When BeSiAsP (Cc) (temperature: 1200, phases: crystal) is calculated with r2SCAN+rVV10, the mean atomic volume of the crystalline phase from first-principles MD at 1200 K is 18.14 Å³ per atom.
When AgMg2GaTe4 (I-4) is calculated with GW (G₀W₀@r2SCAN), the theoretical band gap is 2.4 eV.
We ran r2SCAN+rVV10 on a (11-1)-oriented surface of BaSn3S4 (Pm) and found that its surface formation energy is 0.4 J m⁻².
We ran r2SCAN on NiPtGe2 (P21/m) and found that its theoretical band gap is 0.0 eV.
When Ho2Cu2Sn (Cmmm) is calculated with r2SCAN, the enthalpy of formation is -0.5 eV per atom.
When CsDy2Cu3S5 (Cmcm) is calculated with r2SCAN+rVV10, the density ρ is 5.89 g/cm³ and the ΔE vs. competing phases is -7 meV/atom.
When RbLiCl2 (Cmcm) is calculated with r2SCAN+rVV10, the shear modulus G is 11 GPa and the Young's modulus (Y) is 27 GPa.
When a (11-20)-oriented surface of SrGaAsO (P63mc) is calculated with r2SCAN, the surface formation energy is 0.8 J m⁻².
When Ti4CN (P21/c) is calculated with r2SCAN, the density ρ is 4.74 g/cm³, the ΔE vs. competing phases is 0 meV/atom, the crystal binding energy relative to isolated atoms is 6.30 eV per atom and the D(EF) is 0.53 per eV per atom.
When Zr4AuIn3 (P4/mmm) is calculated with r2SCAN, the theoretical band gap is 0.0 eV.
When CaRhZn3 (P4/nmm) is calculated with r2SCAN, the enthalpy of formation is -0.4 eV per atom.
We ran r2SCAN+rVV10 on Au2GeSeS2 (Cmc21) and found that its enthalpy of formation is -0.2 eV per atom.